Lu₆FeSb₂ (P-62m, No. 189) was studied in DFT-r2SCAN, where its mean Bader basin volume (Lu) equals 19.3 Å³, its mean Bader basin volume (Fe) equals 32.4 Å³ and its mean Bader basin volume (Sb) equals 38.8 Å³. TlCdFeCl₅ (C2/c, No. 15) was studied in r2SCAN+U+rVV10, where its formation energy equals -1.22 eV per atom. KAuSn₃ (I4mm, No. 107) was studied in DFT-r2SCAN, where its unscreened plasma energy of free electrons equals 4.80 eV, its least unscreened plasma energy over polarisations equals 3.11 eV, its lowest plasmon equals 11.48 eV, its sunlight absorbed by an opaque piece equals 41 %, its daylight through a 10 nm film equals 29 % and its width of hyperbolic range equals 0.00 eV. Within DFT-HSE06, YBi₂O₄Br (P4/mmm, No. 123) is found to have a calculated least direct gap of 2.86 eV, a calculated band gap with spin-orbit coupling of 2.06 eV and a calculated least direct gap with spin-orbit coupling of 2.65 eV.